Relaxed structures from a DFT study of O on C's site at the quadruple Shockley stacking fault (4,4) on (0001) in SiC (P63mc); 4H polytype

They can include metastable forms, forms that only their symmetry keeps from distorting, and reference structures, such as a clean host or a free molecule. Many lattices were held, and may come from another functional. Learned potentials proposed many of the starting structures, and made any amorphous part.

A periodic cell with the fault and a point defect at one site (143 C, 1 O and 144 Si atoms), relaxed in r2SCAN:
288
Lattice="9.2277 -5.3276 0 0 10.6552 0 0 0 30.1986" pbc="T T T"
Si 4.613 -2.664 0.008
Si 7.689 -2.664 0.008
Si 0 0 0.008
Si 3.076 -0.001 0.008
Si 6.151 0 0.008
Si 1.538 2.663 0.008
Si 4.614 2.663 0.008
Si 7.689 2.663 0.008
Si 0 5.327 0.008
Si 3.076 5.327 0.008
Si 6.152 5.327 0.008
Si 1.538 7.991 0.008
C 4.614 -2.664 1.9
C 7.69 -2.664 1.9
C 0 0 1.901
C 3.076 -0.001 1.901
C 6.152 0 1.901
C 1.538 2.663 1.9
C 4.614 2.663 1.901
C 7.69 2.663 1.901
C 0 5.327 1.9
C 3.076 5.327 1.901
C 6.152 5.327 1.901
C 1.538 7.991 1.901
Si 6.152 -3.552 2.525
Si 1.538 -0.888 2.526
Si 4.614 -0.888 2.526
Si 7.69 -0.888 2.526
Si 0 1.776 2.526
Si 3.076 1.775 2.525
Si 6.152 1.776 2.526
Si 1.538 4.439 2.526
Si 4.614 4.439 2.526
Si 7.69 4.439 2.526
Si 0 7.103 2.525
Si 3.076 7.103 2.526
C 6.153 -3.552 4.411
C 1.539 -0.888 4.413
C 4.614 -0.888 4.412
C 7.69 -0.888 4.412
C 0.001 1.776 4.413
C 3.077 1.776 4.411
C 6.153 1.776 4.413
C 1.539 4.439 4.412
C 4.615 4.44 4.413
C 7.69 4.44 4.413
C 0.001 7.103 4.411
C 3.076 7.103 4.413
Si 7.69 -4.439 5.044
Si 3.077 -1.776 5.045
Si 6.152 -1.776 5.044
Si 1.54 0.888 5.043
Si 4.614 0.888 5.044
Si 7.691 0.888 5.044
Si 0.001 3.552 5.045
Si 3.077 3.551 5.044
Si 6.153 3.552 5.046
Si 1.538 6.215 5.044
Si 4.615 6.216 5.044
Si 0.001 8.878 5.043
C 7.689 -4.438 6.937
C 3.077 -1.776 6.939
C 6.153 -1.777 6.936
C 1.541 0.889 6.937
C 4.615 0.889 6.936
C 7.691 0.888 6.936
C 0.001 3.551 6.939
C 3.078 3.551 6.936
C 6.155 3.553 6.94
C 1.538 6.216 6.936
C 4.616 6.216 6.936
C 0.001 8.877 6.937
Si 6.151 -3.551 7.563
Si 1.535 -0.886 7.559
Si 4.616 -0.887 7.562
Si 7.689 -0.887 7.562
Si 0.001 1.771 7.559
Si 3.079 1.777 7.563
Si 6.154 1.775 7.562
Si 1.541 4.441 7.562
Si 4.614 4.441 7.562
Si 7.697 4.444 7.561
Si 0.001 7.102 7.563
Si 3.077 7.101 7.562
C 4.616 -0.887 9.448
C 7.689 -0.886 9.447
C 6.153 1.776 9.448
C 1.54 4.441 9.448
C 4.615 4.44 9.448
C 3.078 7.102 9.447
C 6.155 -3.552 9.452
C 1.54 -0.888 9.457
C 0.002 1.777 9.457
C 3.076 1.776 9.451
C 7.695 4.442 9.462
C 0.001 7.106 9.452
Si 0.006 0.003 9.968
Si 4.609 -2.661 10.077
Si 7.692 -2.655 10.074
Si 3.083 -0.004 10.074
Si 6.153 0.001 10.075
Si 1.538 2.672 10.074
Si 4.619 2.667 10.076
Si 7.685 2.663 10.075
Si 0 5.322 10.077
Si 3.077 5.328 10.075
Si 6.149 5.323 10.075
Si 1.547 7.989 10.074
O 0.043 0.026 11.935
C 7.694 -2.655 11.956
C 3.068 -0.004 11.958
C 6.149 0 11.964
C 9.227 0 11.961
C 1.531 2.659 11.958
C 4.612 2.663 11.961
C 7.684 2.669 11.957
C 3.075 5.325 11.964
C 6.154 5.32 11.958
C 1.548 7.989 11.956
C 4.613 7.991 11.961
Si 7.56 -4.358 12.638
Si 3.081 -1.778 12.58
Si 6.145 -1.779 12.594
Si 1.622 0.937 12.617
Si 4.61 0.892 12.592
Si 7.694 0.886 12.594
Si 3.078 3.546 12.592
Si 6.147 3.549 12.581
Si 0 3.557 12.58
Si 1.532 6.211 12.594
Si 4.615 6.22 12.594
Si 0.006 8.723 12.639
C 6.151 -1.774 14.477
C 9.226 -1.779 14.471
C 1.525 0.88 14.466
C 4.612 0.886 14.475
C 7.685 0.886 14.477
C 3.073 3.551 14.475
C 6.153 3.552 14.471
C 9.226 3.559 14.479
C 1.539 6.214 14.477
C 4.611 6.213 14.477
C 7.696 6.21 14.478
C 3.073 8.879 14.471
Si 1.536 -0.888 15.11
Si 4.613 -0.888 15.107
Si 7.687 -0.888 15.108
Si -0.001 1.774 15.11
Si 3.076 1.776 15.096
Si 6.149 1.773 15.107
Si 9.226 1.768 15.099
Si 1.538 4.439 15.107
Si 4.611 4.439 15.107
Si 7.689 4.439 15.111
Si 3.074 7.101 15.108
Si 6.145 7.106 15.099
C 9.226 -3.552 16.998
C 4.612 -0.889 16.999
C 7.689 -0.889 17
C 3.073 1.774 16.993
C 6.15 1.776 16.999
C 9.226 1.774 16.996
C 1.536 4.438 16.999
C 4.613 4.438 16.999
C 7.688 4.439 16.998
C 3.074 7.104 17
C 6.15 7.103 16.996
C 1.537 9.767 16.997
Si 6.15 -1.777 17.623
Si 9.226 -1.776 17.625
Si 1.537 0.887 17.624
Si 4.611 0.887 17.622
Si 7.688 0.887 17.623
Si 3.074 3.55 17.622
Si 9.226 3.55 17.623
Si 6.149 3.55 17.625
Si 1.536 6.215 17.623
Si 4.612 6.215 17.623
Si 7.688 6.215 17.623
Si 3.075 8.878 17.625
C 7.688 -4.44 19.51
C 6.151 -1.776 19.511
C 9.227 -1.777 19.512
C 1.537 0.888 19.51
C 4.612 0.888 19.51
C 7.689 0.888 19.511
C 3.075 3.551 19.51
C 6.151 3.551 19.512
C 9.227 3.551 19.51
C 1.537 6.215 19.511
C 4.613 6.215 19.511
C 3.074 8.879 19.512
Si 7.688 -2.664 20.138
Si 3.075 0 20.138
Si 6.15 0 20.137
Si 9.226 0 20.138
Si 1.537 2.663 20.138
Si 4.613 2.663 20.138
Si 7.689 2.663 20.138
Si 3.075 5.327 20.137
Si 6.15 5.327 20.138
Si 9.227 5.327 20.137
Si 1.537 7.991 20.138
Si 4.613 7.991 20.138
C 9.227 -5.328 22.025
C 4.613 -2.664 22.025
C 7.689 -2.664 22.026
C 3.075 0 22.025
C 6.151 0 22.025
C 9.227 0 22.025
C 1.537 2.663 22.025
C 4.613 2.663 22.025
C 7.689 2.663 22.025
C 3.075 5.327 22.025
C 6.151 5.327 22.025
C 1.537 7.991 22.025
Si 6.151 -3.552 22.652
Si 9.227 -3.552 22.652
Si 1.537 -0.888 22.652
Si 4.613 -0.888 22.652
Si 7.689 -0.888 22.652
Si 3.075 1.776 22.652
Si 6.151 1.776 22.652
Si 9.227 1.775 22.652
Si 1.537 4.439 22.652
Si 4.613 4.439 22.652
Si 7.689 4.439 22.652
Si 3.075 7.103 22.652
C 6.151 -3.552 24.539
C 1.537 -0.888 24.539
C 4.613 -0.888 24.539
C 7.689 -0.888 24.539
C -0.001 1.776 24.539
C 3.075 1.775 24.539
C 6.151 1.775 24.539
C 1.537 4.439 24.539
C 4.613 4.439 24.539
C 7.689 4.439 24.539
C -0.001 7.103 24.539
C 3.075 7.103 24.539
Si 7.689 -4.44 25.17
Si 3.075 -1.776 25.17
Si 6.151 -1.776 25.17
Si 1.537 0.888 25.17
Si 4.613 0.888 25.17
Si 7.689 0.888 25.17
Si -0.001 3.552 25.17
Si 3.075 3.551 25.17
Si 6.151 3.551 25.17
Si 1.537 6.215 25.17
Si 4.613 6.215 25.17
Si -0.001 8.879 25.17
C 7.689 -4.44 27.063
C 3.075 -1.776 27.063
C 6.151 -1.776 27.063
C 1.537 0.888 27.063
C 4.613 0.887 27.063
C 7.689 0.888 27.063
C -0.001 3.551 27.063
C 3.075 3.551 27.063
C 6.151 3.551 27.063
C 1.537 6.215 27.063
C 4.613 6.215 27.063
C -0.001 8.879 27.063
Si 6.151 -3.552 27.688
Si 1.537 -0.888 27.688
Si 4.613 -0.888 27.688
Si 7.689 -0.888 27.688
Si -0.001 1.775 27.688
Si 3.075 1.776 27.688
Si 6.151 1.776 27.688
Si 1.537 4.439 27.688
Si 4.613 4.439 27.688
Si 7.689 4.439 27.688
Si -0.001 7.103 27.688
Si 3.075 7.103 27.688
C 6.151 -3.552 29.575
C 1.538 -0.888 29.575
C 4.613 -0.888 29.574
C 7.689 -0.888 29.574
C 0 1.776 29.574
C 3.076 1.775 29.575
C 6.151 1.775 29.575
C 1.538 4.439 29.574
C 4.613 4.439 29.575
C 7.689 4.439 29.575
C 0 7.103 29.575
C 3.075 7.103 29.575

A periodic cell with the fault and a point defect at one site (143 C, 1 O and 144 Si atoms), relaxed in r2SCAN:
288
Lattice="9.2277 -5.3276 0 0 10.6552 0 0 0 30.1986" pbc="T T T"
Si 4.609 -2.66 0.006
Si 7.668 -2.649 0.003
Si 3.071 0.018 0.013
Si 6.14 0.004 0.022
Si 9.218 0.003 0.009
Si 1.539 2.67 0
Si 4.607 2.671 0.009
Si 7.685 2.66 0
Si 3.067 5.336 0.022
Si 6.128 5.34 0.003
Si 1.521 7.987 0.013
O 8.964 -5.176 1.773
C 4.642 -2.679 1.877
C 7.678 -2.655 1.894
C 3.109 0.05 1.87
C 6.155 0.002 1.906
C 9.224 -0.001 1.899
C 1.522 2.635 1.89
C 4.613 2.668 1.899
C 7.707 2.692 1.89
C 3.076 5.325 1.906
C 6.138 5.334 1.894
C 1.512 7.938 1.87
Si 6.143 -3.547 2.529
Si 9.2 -3.483 2.526
Si 7.683 -0.873 2.53
Si 3.079 1.775 2.529
Si 6.147 1.774 2.528
Si 1.538 4.445 2.528
Si 4.598 4.439 2.53
Si 7.618 4.43 2.525
Si 0.002 7.102 2.529
Si 4.577 -0.924 2.565
Si 3.089 7.154 2.565
Si 2.079 -1.2 2.761
C 6.155 -3.553 4.413
C 4.659 -0.875 4.443
C 7.703 -0.892 4.411
C 0 1.753 4.379
C 3.081 1.769 4.411
C 6.165 1.778 4.409
C 1.543 4.428 4.408
C 4.625 4.431 4.411
C 7.711 4.452 4.378
C 0.009 7.103 4.411
C 3.087 7.059 4.443
C 1.518 -0.876 4.486
Si 7.691 -4.44 5.042
Si 3.101 -1.79 4.99
Si 1.541 0.883 5.049
Si 7.699 0.884 5.044
Si 0.008 3.548 5.029
Si 3.084 3.547 5.044
Si 6.16 3.547 5.029
Si 0.007 8.88 5.048
Si 6.168 -1.772 5.056
Si 4.631 0.884 5.052
Si 1.55 6.203 5.052
Si 4.619 6.2 5.056
C 7.703 -4.447 6.93
C 3.096 -1.787 6.929
C 6.167 -1.785 6.944
C 1.547 0.889 6.937
C 4.622 0.887 6.942
C 7.698 0.881 6.935
C 0.01 3.54 6.925
C 3.086 3.549 6.935
C 6.167 3.55 6.925
C 1.543 6.209 6.942
C 4.63 6.208 6.944
C 0.004 8.872 6.937
Si 1.558 -0.899 7.548
Si 6.163 -3.558 7.565
Si 4.619 -0.898 7.558
Si 7.7 -0.896 7.56
Si 0.012 1.769 7.561
Si 3.085 1.774 7.563
Si 6.161 1.772 7.559
Si 1.547 4.434 7.559
Si 4.626 4.436 7.56
Si 7.702 4.434 7.561
Si 0.007 7.098 7.564
Si 3.088 7.105 7.558
C 1.546 -0.892 9.443
C 4.624 -0.891 9.449
C 7.7 -0.892 9.448
C 0.007 1.772 9.448
C 6.161 1.774 9.447
C 1.545 4.434 9.447
C 4.623 4.433 9.447
C 7.697 4.436 9.448
C 3.084 7.097 9.449
C 6.162 -3.557 9.451
C 3.083 1.773 9.45
C 0.007 7.1 9.45
Si 4.621 -2.667 10.074
Si 7.698 -2.667 10.075
Si 0.009 -0.005 10.072
Si 3.084 -0.005 10.072
Si 6.16 -0.004 10.073
Si 1.545 2.66 10.075
Si 4.621 2.659 10.075
Si 7.697 2.66 10.075
Si 0.008 5.324 10.075
Si 3.083 5.323 10.073
Si 6.159 5.323 10.075
Si 1.547 7.988 10.072
C 4.619 -2.667 11.963
C 7.695 -2.666 11.964
C 0.005 -0.003 11.962
C 3.081 -0.003 11.962
C 6.158 -0.002 11.962
C 1.543 2.661 11.963
C 4.619 2.661 11.963
C 7.695 2.662 11.963
C 0.006 5.325 11.963
C 3.081 5.324 11.962
C 6.157 5.325 11.964
C 1.543 7.989 11.962
Si 7.695 -4.442 12.587
Si 3.081 -1.778 12.587
Si 6.157 -1.778 12.588
Si 1.543 0.885 12.587
Si 4.619 0.885 12.587
Si 7.695 0.886 12.588
Si 0.005 3.55 12.589
Si 3.081 3.549 12.588
Si 6.157 3.549 12.589
Si 1.543 6.213 12.587
Si 4.618 6.213 12.588
Si 0.005 8.877 12.587
C 7.692 -4.441 14.476
C 3.078 -1.777 14.476
C 6.154 -1.777 14.476
C 1.54 0.887 14.476
C 4.616 0.887 14.476
C 7.692 0.887 14.476
C 0.002 3.551 14.476
C 3.078 3.551 14.476
C 6.154 3.551 14.476
C 1.541 6.215 14.476
C 4.616 6.214 14.476
C 0.003 8.879 14.476
Si 6.154 -3.552 15.106
Si 1.54 -0.889 15.106
Si 4.616 -0.889 15.106
Si 7.692 -0.889 15.106
Si 0.002 1.775 15.106
Si 3.078 1.775 15.106
Si 6.154 1.775 15.106
Si 1.54 4.439 15.106
Si 4.616 4.439 15.106
Si 7.692 4.439 15.106
Si 0.002 7.103 15.106
Si 3.078 7.103 15.106
C 6.152 -3.551 17
C 1.538 -0.887 17
C 4.614 -0.887 17
C 7.69 -0.887 17
C 0 1.777 17
C 3.076 1.777 17
C 6.152 1.776 17
C 1.538 4.44 17
C 4.614 4.44 17
C 7.69 4.44 17
C 0 7.104 17
C 3.076 7.104 17
Si 7.689 -4.439 17.623
Si 3.075 -1.775 17.623
Si 6.151 -1.775 17.623
Si 1.537 0.889 17.623
Si 4.613 0.889 17.623
Si 7.689 0.889 17.623
Si 0 3.553 17.623
Si 3.076 3.553 17.623
Si 6.151 3.553 17.623
Si 1.537 6.217 17.623
Si 4.613 6.216 17.623
Si 0 8.88 17.623
C 7.687 -4.438 19.511
C 3.073 -1.774 19.512
C 6.149 -1.774 19.512
C 9.225 -1.774 19.512
C 1.535 0.89 19.512
C 4.611 0.89 19.512
C 7.687 0.89 19.512
C 3.073 3.554 19.512
C 6.149 3.554 19.511
C 9.225 3.554 19.512
C 1.536 6.218 19.512
C 4.611 6.218 19.512
Si 9.225 -5.325 20.137
Si 4.611 -2.662 20.137
Si 7.687 -2.662 20.137
Si 3.073 0.002 20.137
Si 6.149 0.002 20.138
Si 9.225 0.002 20.137
Si 1.535 2.666 20.137
Si 4.611 2.666 20.137
Si 7.687 2.666 20.137
Si 3.073 5.33 20.138
Si 6.149 5.33 20.137
Si 1.535 7.994 20.137
C 9.223 -5.324 22.026
C 4.609 -2.66 22.026
C 7.685 -2.661 22.026
C 3.071 0.003 22.026
C 6.146 0.003 22.027
C 9.223 0.004 22.026
C 1.533 2.667 22.026
C 4.609 2.667 22.026
C 7.685 2.667 22.026
C 3.071 5.332 22.027
C 6.147 5.331 22.026
C 1.533 7.995 22.026
Si 6.147 -3.548 22.65
Si 9.223 -3.548 22.65
Si 1.533 -0.884 22.652
Si 4.608 -0.885 22.652
Si 7.685 -0.885 22.651
Si 3.071 1.779 22.651
Si 6.146 1.78 22.651
Si 9.223 1.78 22.651
Si 1.532 4.443 22.651
Si 4.609 4.443 22.651
Si 7.685 4.443 22.65
Si 3.071 7.108 22.652
C 6.145 -3.547 24.538
C 9.222 -3.547 24.539
C 1.53 -0.883 24.541
C 4.605 -0.884 24.541
C 7.683 -0.884 24.538
C 3.069 1.78 24.54
C 6.145 1.781 24.538
C 9.221 1.781 24.54
C 1.531 4.444 24.538
C 4.608 4.445 24.538
C 7.683 4.444 24.539
C 3.069 7.11 24.541
Si 7.683 -4.435 25.166
Si 3.066 -1.769 25.175
Si 6.144 -1.771 25.169
Si 9.221 -1.771 25.169
Si 1.531 0.892 25.17
Si 4.607 0.893 25.169
Si 7.682 0.892 25.168
Si 3.069 3.558 25.167
Si 6.145 3.557 25.169
Si 9.221 3.557 25.17
Si 1.531 6.22 25.169
Si 4.606 6.221 25.168
C 7.683 -4.435 27.06
C 3.06 -1.766 27.076
C 6.142 -1.77 27.06
C 9.219 -1.771 27.066
C 1.529 0.894 27.067
C 4.606 0.894 27.061
C 7.68 0.892 27.059
C 3.068 3.559 27.059
C 6.144 3.558 27.066
C 9.218 3.557 27.067
C 1.53 6.22 27.061
C 4.605 6.222 27.06
Si 6.143 -3.546 27.679
Si 9.218 -3.546 27.681
Si 1.521 -0.877 27.7
Si 4.606 -0.881 27.691
Si 7.678 -0.882 27.686
Si 3.071 1.785 27.682
Si 6.144 1.779 27.688
Si 9.218 1.776 27.682
Si 1.531 4.446 27.688
Si 4.603 4.447 27.686
Si 7.68 4.446 27.681
Si 3.066 7.108 27.691
C 6.144 -3.547 29.56
C 9.215 -3.544 29.585
C 1.506 -0.869 29.621
C 4.601 -0.881 29.572
C 7.678 -0.881 29.571
C 3.07 1.786 29.563
C 6.144 1.782 29.574
C 9.216 1.777 29.563
C 1.53 4.444 29.574
C 4.602 4.447 29.571
C 7.677 4.448 29.584
C 3.064 7.112 29.572
Si 9.188 -5.305 30.163

A periodic cell with the fault and a point defect at one site (143 C, 1 O and 144 Si atoms), relaxed in r2SCAN:
288
Lattice="9.2277 -5.3276 0 0 10.6552 0 0 0 30.1986" pbc="T T T"
Si 7.685 -2.667 0.008
Si 3.071 -0.003 0.008
Si 6.147 -0.004 0.008
Si 9.223 -0.003 0.008
Si 1.533 2.661 0.008
Si 4.609 2.66 0.008
Si 7.685 2.66 0.008
Si 3.071 5.324 0.008
Si 6.147 5.324 0.008
Si 9.223 5.324 0.007
Si 1.533 7.988 0.008
Si 4.609 7.988 0.008
C 7.688 -2.665 1.901
C 3.074 -0.001 1.901
C 6.15 -0.001 1.901
C 9.226 -0.001 1.901
C 1.537 2.663 1.901
C 4.612 2.663 1.901
C 7.688 2.663 1.901
C 3.074 5.327 1.901
C 6.15 5.327 1.901
C 9.226 5.327 1.901
C 1.537 7.99 1.901
C 4.612 7.99 1.901
Si 4.613 -0.889 2.525
Si 7.689 -0.889 2.525
Si -0.001 1.775 2.525
Si 3.075 1.775 2.525
Si 6.151 1.775 2.525
Si 1.537 4.439 2.525
Si 4.613 4.439 2.525
Si 7.689 4.439 2.525
Si -0.001 7.103 2.525
Si 3.075 7.103 2.525
Si 6.151 7.103 2.525
Si 1.537 9.767 2.525
C 6.154 -3.551 4.412
C 1.54 -0.887 4.412
C 4.616 -0.887 4.412
C 7.692 -0.887 4.412
C 0.002 1.777 4.412
C 3.078 1.777 4.412
C 6.154 1.777 4.412
C 1.54 4.441 4.412
C 4.617 4.441 4.412
C 7.692 4.441 4.412
C 0.003 7.105 4.412
C 3.078 7.105 4.412
Si 7.693 -4.438 5.043
Si 3.079 -1.774 5.042
Si 6.155 -1.774 5.042
Si 1.541 0.889 5.043
Si 4.617 0.89 5.042
Si 7.693 0.889 5.042
Si 0.003 3.553 5.042
Si 3.079 3.553 5.042
Si 6.156 3.554 5.043
Si 1.541 6.217 5.042
Si 4.617 6.217 5.042
Si 0.003 8.881 5.043
C 7.697 -4.436 6.937
C 3.082 -1.772 6.935
C 6.158 -1.772 6.935
C 1.545 0.891 6.936
C 4.621 0.892 6.935
C 7.697 0.891 6.935
C 0.007 3.554 6.935
C 3.083 3.555 6.935
C 6.16 3.556 6.936
C 1.545 6.219 6.935
C 4.62 6.219 6.935
C 0.007 8.883 6.937
Si 6.159 -3.548 7.56
Si 1.545 -0.884 7.561
Si 4.621 -0.884 7.559
Si 7.698 -0.885 7.558
Si 0.007 1.779 7.561
Si 3.083 1.78 7.559
Si 6.16 1.78 7.558
Si 1.546 4.443 7.559
Si 4.622 4.444 7.558
Si 7.699 4.444 7.563
Si 0.007 7.107 7.56
Si 3.083 7.108 7.558
C 6.162 -3.546 9.447
C 1.549 -0.882 9.449
C 4.625 -0.881 9.447
C 7.702 -0.884 9.444
C 0.011 1.781 9.449
C 3.087 1.782 9.447
C 6.165 1.782 9.445
C 1.55 4.444 9.447
C 4.626 4.447 9.445
C 0.011 7.108 9.447
C 3.086 7.112 9.444
C 7.704 4.447 9.453
Si 4.624 -2.657 10.072
Si 7.701 -2.659 10.074
Si 0.016 0.008 10.082
Si 3.086 0.006 10.074
Si 6.167 0.005 10.068
Si 1.549 2.668 10.073
Si 4.627 2.671 10.068
Si 7.703 2.67 10.075
Si 0.012 5.332 10.072
Si 3.088 5.337 10.067
Si 6.164 5.335 10.075
Si 1.548 7.997 10.074
C 4.626 -2.654 11.96
C 7.703 -2.659 11.961
C 0.022 0.012 11.979
C 3.091 0.007 11.964
C 6.173 0.005 11.952
C 1.553 2.672 11.964
C 4.63 2.672 11.955
C 7.706 2.672 11.963
C 0.016 5.332 11.96
C 3.092 5.343 11.952
C 6.168 5.336 11.963
C 1.549 7.999 11.961
Si 7.705 -4.432 12.596
Si 3.086 -1.771 12.588
Si 6.166 -1.769 12.585
Si 1.564 0.902 12.605
Si 4.639 0.891 12.566
Si 7.708 0.895 12.585
Si 0.011 3.557 12.589
Si 3.091 3.571 12.566
Si 6.167 3.56 12.588
Si 1.552 6.223 12.585
Si 4.63 6.227 12.585
Si 0.015 8.887 12.596
C 4.652 0.887 14.45
C 3.095 3.584 14.449
C 7.71 -4.432 14.481
C 3.084 -1.77 14.474
C 6.166 -1.767 14.472
C 1.589 0.916 14.53
C 7.711 0.894 14.47
C 0.01 3.554 14.474
C 6.166 3.559 14.475
C 1.553 6.222 14.472
C 4.631 6.23 14.47
C 0.017 8.891 14.481
Si 3.161 1.825 15.008
Si 6.166 -3.541 15.112
Si 1.553 -0.882 15.134
Si 4.622 -0.887 15.09
Si 7.702 -0.881 15.109
Si 0.014 1.784 15.134
Si 6.184 1.784 15.106
Si 1.544 4.445 15.09
Si 7.705 4.447 15.113
Si 4.638 4.462 15.106
Si 0.017 7.109 15.112
Si 3.089 7.109 15.109
O 3.597 2.08 16.687
C 9.191 -3.557 17.012
C 6.141 -3.535 17.002
C 4.591 -0.861 16.98
C 7.694 -0.891 17
C 6.191 1.774 17.001
C 1.551 4.405 16.979
C 7.693 4.44 17.002
C 4.635 4.475 17.001
C 0.009 7.083 17.002
C 3.077 7.106 17
C 1.515 9.733 17.012
Si 6.148 -1.764 17.623
Si 4.657 0.89 17.608
Si 7.709 0.878 17.63
Si 0 3.532 17.627
Si 9.221 3.541 17.637
Si 3.103 3.591 17.607
Si 6.164 3.557 17.627
Si 1.547 6.204 17.623
Si 4.617 6.236 17.63
Si 7.68 6.214 17.637
Si 3.06 8.886 17.627
Si 1.453 0.834 17.744
C 6.136 -1.777 19.507
C 9.223 -1.787 19.512
C 4.582 0.9 19.479
C 7.679 0.877 19.514
C 3.071 3.516 19.477
C 6.143 3.545 19.514
C 9.209 3.533 19.522
C 1.53 6.2 19.507
C 4.6 6.21 19.514
C 7.666 6.207 19.522
C 3.064 8.879 19.512
C 1.471 0.848 19.61
Si 7.676 -2.672 20.139
Si 3.044 0.001 20.145
Si 6.133 -0.002 20.125
Si 9.217 -0.013 20.141
Si 1.524 2.634 20.145
Si 4.605 2.658 20.139
Si 7.677 2.65 20.146
Si 3.065 5.31 20.125
Si 6.135 5.321 20.146
Si 1.525 7.982 20.139
Si 4.599 7.987 20.141
Si 9.187 5.303 20.174
C 7.674 -2.672 22.026
C 3.063 -0.011 22.032
C 6.129 -0.007 22.017
C 9.213 -0.009 22.026
C 1.523 2.656 22.032
C 4.596 2.652 22.023
C 7.671 2.651 22.032
C 3.059 5.31 22.017
C 6.133 5.316 22.032
C 1.524 7.98 22.026
C 4.6 7.982 22.026
C 9.191 5.305 22.059
Si 7.673 -0.896 22.648
Si 3.061 7.092 22.648
Si 9.209 -3.565 22.656
Si 4.596 -0.898 22.655
Si 3.059 1.765 22.652
Si 6.134 1.765 22.653
Si 9.213 1.767 22.653
Si 1.521 4.428 22.654
Si 4.597 4.428 22.653
Si 7.664 4.424 22.672
Si 6.137 7.093 22.653
Si 1.518 9.756 22.657
C 9.213 -3.56 24.544
C 4.601 -0.898 24.541
C 7.675 -0.895 24.537
C 3.062 1.767 24.541
C 6.136 1.766 24.54
C 9.214 1.768 24.541
C 1.524 4.432 24.541
C 4.598 4.429 24.541
C 3.063 7.092 24.537
C 6.139 7.095 24.541
C 1.525 9.757 24.544
C 7.669 4.427 24.554
Si 6.139 -1.784 25.171
Si 9.214 -1.784 25.17
Si 1.525 0.879 25.172
Si 4.6 0.878 25.172
Si 7.676 0.88 25.171
Si 3.061 3.543 25.172
Si 6.135 3.541 25.177
Si 9.213 3.543 25.174
Si 1.525 6.207 25.171
Si 4.601 6.206 25.171
Si 7.676 6.206 25.174
Si 3.063 8.87 25.17
C 6.143 -1.782 27.065
C 9.217 -1.781 27.064
C 1.528 0.881 27.065
C 4.604 0.881 27.065
C 7.679 0.882 27.064
C 3.065 3.545 27.065
C 6.139 3.544 27.069
C 9.218 3.545 27.067
C 1.528 6.21 27.065
C 4.604 6.208 27.064
C 7.679 6.209 27.067
C 3.067 8.872 27.064
Si 9.218 -3.557 27.688
Si 4.605 -0.895 27.688
Si 7.681 -0.894 27.688
Si 3.066 1.77 27.689
Si 6.142 1.769 27.69
Si 9.218 1.77 27.689
Si 1.528 4.434 27.688
Si 4.603 4.433 27.69
Si 7.679 4.433 27.689
Si 3.067 7.097 27.688
Si 6.142 7.097 27.689
Si 1.529 9.761 27.688
C 9.222 -3.555 29.576
C 4.608 -0.892 29.576
C 7.684 -0.892 29.576
C 3.07 1.772 29.576
C 6.146 1.771 29.577
C 9.222 1.772 29.576
C 1.532 4.436 29.576
C 4.608 4.436 29.577
C 7.684 4.436 29.576
C 3.07 7.1 29.576
C 6.146 7.1 29.576
C 1.533 9.763 29.576
